Calculated properties

| formula | theory | remark | thermodynamic energy threshold E_thr at 0 K [eV] |
|---|---|---|---|
| electron-attachment-induced fragmentation of vapor-phase CHBr3 into CHBr2⁻ and neutral Br | PBE0-D3(BJ)//ωB97X-D3(BJ) | not checked against measurements | 0.95 |
| ion-pair dissociation of gaseous Ni(N2) into Ni⁻ and N2⁺ by electron impact | r²SCAN-D4//ωB97X-D3(BJ) | not checked against measurements | 15.47 |